Computed values

When TiGe3 [Cmcm] is calculated with AM05, the mean density of states in a window of roughly ±0.2 eV centred on E_F is 0.398 states/eV per atom.